Computed values

4H-SiC (space group P63mc), F on C's site next to a vacancy of C, on the hexagonal site of C and the quasi-cubic site of C, net spin 1 μB at charge +2 and 0 μB at charge +1, in a metastable form at charge +2 by HISS (remark: it has rearranged away from the named sites; from an extrapolated curve; such barriers missed their lab check, and real ones can be far lower) => classical hole-capture energy barrier from the crossing of the configuration-coordinate curves, initial charge +1 0.03 eV
parallel bilayer GaSe with AbbA BccB stacking, 1 GPa pressure applied perpendicular to the layers, first letter is the lowest site, anion sites in capitals by optB86b-vdW (remark: not checked against measurements) => electrostatic potential difference (vacuum above minus vacuum below) -33.0 mV, frequency of the shearing vibration between rigid layers 16.8 1/cm, interlayer breathing mode of rigid layers 31.3 1/cm, ⟨φ⟩_top − ⟨φ⟩_bottom (layer averages of the electrostatic potential at the atoms) -33.9 mV
2H-MoS2, chlorine–titanium defect pair (Cl_{S}–Ti_{Mo}), 2H polytype, at the measured lattice, charge -1, atom: Ti with 5 S at 2.39 to 2.40 Å and 1 Cl at 2.47 Å, part of the defect by r2SCAN ΔSCF (remark: such values missed their lab check, which had only other elements) => Ti 2p XPS chemical shift vs. Ti on the Mo site (q = -2) 0.63 eV, initial-state contribution to the Ti 2p core-level shift relative to substitutional Ti on the Mo site in charge state -2 0.67 eV, final-state contribution to the Ti 2p core-level shift relative to Ti on the Mo site in charge state -2 -0.04 eV
gas-phase protolysis Pt(MeCp)(CH3)3 + CH3SH → Pt(CH3S)(MeCp)(CH3)2 + CH4 by r2SCAN-D4//ωB97X-D3(BJ) (remark: the same calculation in ωB97M-V missed its lab check on activation energies) => enthalpy of the singlet transition state relative to the separated reactants at 298 K 100.8 kJ/mol